Calculated properties

[N12] Y3LaAs4 (#65), neutral Y(La), 32-atom cell: D(E) averaged from about 0.4 eV below to about 0.4 eV above EF = 0.142 states/eV per atom
[DFT-PBEsol] Pt6Cu5Al (C2/m), Co substituting for Cu (site 3 of 3), 1 in 15: D(E) averaged from about 0.4 eV below to about 0.4 eV above EF = 0.670 states/eV per atom, spin polarization near the Fermi level = -12.85 %, net μ_spin per cell = 2.709 μB, maximum local spin moment = 1.876 μB
[DFT (r2SCAN)] Ir4FeY2P3 (#115), Ni(Fe), 1 in 4: D(E) averaged from about 0.4 eV below to about 0.4 eV above EF = 0.283 states/eV per atom, spin polarization near the Fermi level = 2.91 %, net μ_spin per cell = 8.827 μB, maximum local spin moment = 2.863 μB
[vdW-DF2] Al2NbTi5C4 (#156), neutral Ti(Al) (next to 6 Al, 3 Nb and 3 Ti), 48-atom cell: D(E) averaged from about 0.4 eV below to about 0.4 eV above EF = 0.420 states/eV per atom
[v2-sregTM] Sc2C (discandium carbide) (#164), vanadium substituting for Sc, 1 in 18: D(E) averaged from about 0.4 eV below to about 0.4 eV above EF = 0.867 states/eV per atom
[mBEEF] TaHfSe4 (#164), neutral V(Ta), 36-atom cell: D(E) averaged from about 0.4 eV below to about 0.4 eV above EF = 0.336 states/eV per atom
[DFT (r2SCAN)] In7As3Sb4 (C2/m): D(E) averaged from about 0.4 eV below to about 0.4 eV above EF = 0.485 states/eV per atom
[r2SCAN+rVV10] Ni3Mg (#115), neutral Mg(Ni) (16-fold site), 24-atom cell: D(E) averaged from about 0.4 eV below to about 0.4 eV above EF = 0.900 states/eV per atom